With WC, we obtain for Ag6ZnSi [Pmm2] (+1.5% biaxial strain in the (001) plane) an average volume per atom of 16.5 Å³/atom.
With DFT-PBEsol, we obtain for Al3PSb2 [P3m1] a density of 3.757 g/cm3, a ⟨dNN⟩ of 2.516 angstrom, a unit-cell parameter a of 4.193 angstrom, a unit cell dimension c of 10.32 angstrom and a ⟨d⟩ from the Al site to its 4 NNs of 2.575 angstrom.